DFT results

formula	case	theory	substitution energy [eV]
rock-salt magnesium selenide	Re substitutional on Mg, substitution level 1/16	DFT-PBEsol	5.4